Computed values

DFT (PBE) run on Mg5Zn2O7 (C2/m), (001) surface, 13.2 Å film (remark: doubtful: it includes the strain energy of another functional's geometry) finished: surface energy = 1.31 J/m2
HSE06@PBE run on InGaAlP3(010) (Imm2, no. 44), 4.0 Å thick finished: calculated band gap = 2.48 eV
LAK run on As2S3 (arsenious sulfide) (C2/m, no. 12), point defect V_As^0 (3-fold site), 30-atom simulation cell finished: calculated widest gap near the Fermi level = 1.256 eV, calculated gap between filled and empty levels = 0.000 eV; vs expt.: undoped As2S3 (amorphous): optical gap = 2.34 eV (optical absorption)
DFT-LDA run on ordered In0.5Al0.5P0.5Sb0.5 (R3m, no. 160), point defect Al_In^0, 28-atom simulation cell finished: density of states within about 0.4 eV of the Fermi level = 0.088 states/eV per atom
PET-OMAD-S+D3(BJ) (machine-learned potential) run on ordered Hf0.4Zr0.6S2 (C2/m, no. 12), two-dimensional crystal, number of layers: 1 finished: cleavage energy = 0.67 J/m2
SevenNet-l3i5 (machine-learned potential) run on Ga2Al2N3As (P3m1, no. 156), point defect Hg_Al (next to 4 N), on 1 of 8 sublattice sites finished: substitution energy = 4.54 eV
DFT (PBEsol) run on NiAl (nickel monoaluminide) (R-3m, no. 166), (11-20) surface, 6.8 Å thick finished: density of states within about 0.2 eV of the Fermi level = 0.677 states/eV per atom
MACE-MPA-0+D3(BJ) (machine-learned potential) run on In2GaSe2S (Cm, no. 8) (remark: without LO-TO splitting) finished: highest zone-center phonon frequency = 283 cm-1
DFT-LDA run on Re3Co(10-10) (P63/mmc, no. 194), 4.6 Å thick finished: mean distance to the nearest neighbour = 2.521 Å, distance between the film's outermost nuclei = 2.740 Å, shortest distance between two atoms = 2.512 Å
PET-OMat-S+D3(BJ) (machine-learned potential) run on WSSe (P-6m2, no. 187), vanadium atom occupying a W lattice site (next to 6 Se), on 1 of 12 sublattice sites finished: substitution energy = -0.54 eV
vdW-DF-cx run on hexagonal tantalum disilicide(0001), 4.4 Å thick finished: calculated band gap = 0.00 eV; vs expt.: bulk TaSi2 (P6222): band gap = 0 eV (a metal, no gap)
r2SCAN+D3(BJ) run on Ge3Si3P4As2 (Cm, no. 8), two-dimensional crystal, 2-layer (remark: doubtful) finished: ionization energy = 5.17 eV
rev-vdW-DF2 run on GeSb2SeTe3 (Cm), sheet, 1 layer finished: calculated band gap = 0.23 eV
r2SCAN meta-GGA run on LiScS2(11-20) (P-6m2, no. 187), 8.7 Å thick (remark: doubtful: it includes the strain energy of another functional's geometry) finished: surface energy = 0.42 J/m2
DFT (PBEsol) run on FeB4 (iron tetraboride) (Pnnm, no. 58), (010) surface, 7.9 Å thick finished: mean distance to the nearest neighbour = 1.741 Å, distance between the film's outermost nuclei = 7.320 Å, shortest distance between two atoms = 1.628 Å
DFT-LDA run on Bi2O2Se (I4/mmm) finished: calculated smallest direct gap = 1.418 eV
MACE-MPA-0 (machine-learned potential) run on BiSbTe3 (P2/m, no. 10), two-dimensional crystal, number of layers: 1 (remark: doubtful: it includes the strain energy of another functional's geometry) finished: formation energy = -0.20 eV/atom
r2SCAN meta-GGA run on SnGe2 (P3m1, no. 156), point defect Mn_Sn (site 2 of 2), on 1 of 8 sublattice sites (remark: doubtful: it includes the strain energy of another functional's geometry) finished: substitution energy = 1.01 eV
r2SCAN meta-GGA run on zinc-blende gallium monoarsenide(110), 10.2 Å thick finished: mean distance to the nearest neighbour = 2.438 Å, distance between the film's outermost nuclei = 8.474 Å, shortest distance between two atoms = 2.419 Å
HSE06@PBE run on ordered GaTe0.5Se0.5 (P63mc, no. 186), two-dimensional crystal, 3-layer (remark: doubtful) finished: ionization energy = 5.78 eV
DFT-LDA run on ordered Mg0.5Zn0.5Se(11-20) (R3m, no. 160), 16.6 Å thick finished: ionization energy = 5.98 eV
DFT (PBE) run on ordered Sc0.8Al0.2N (R-3m, no. 166) finished: calculated gap between filled and empty levels = 0.121 eV
HSE06 hybrid DFT run on SnPb3Se4, two-dimensional crystal (remark: doubtful: it includes the strain energy of another functional's geometry) finished: energy of mixing from SnSe and PbSe as such sheets = 2.032 meV/atom
r2SCAN+SOC run on TaWSi4 (C2/m), neutral Si vacancy (next to 5 Si, 3 Ta and 2 W), 36-atom cell, from the pure elements (remark: doubtful: it includes the strain energy of another functional's geometry) finished: formation energy = 2.84 eV